Computed values

| Crystal | System | Theory | Remark | Change in adsorption energy relative to the clean surface (positive = weaker binding) [eV] |
|---|---|---|---|---|
| N adatom on Rh(111) with a preadsorbed N,N′-dimethylacetamidinate coverage of 2.5 nm⁻² | 1.57 nm² cell, Me-amd: N,N'-dimethylacetamidinate | RPBE//rev-vdW-DF2 | the same calculation in rev-vdW-DF2 missed its lab check on clean surfaces; the clean surface's cell may differ in width | 0.02 |
| OOH adsorbed on Ru(0001) precovered with 5.9 CH3 per nm² | 1.02 nm² cell | r²SCAN+rVV10//rev-vdW-DF2 | the same calculation in rev-vdW-DF2 missed its lab check on clean surfaces; an adsorbed state may be short-lived; a bond is so stretched that an adsorbate may be little more than its pieces; includes a transfer of charge that depends on the cell, and is probably overstated | 0.42 |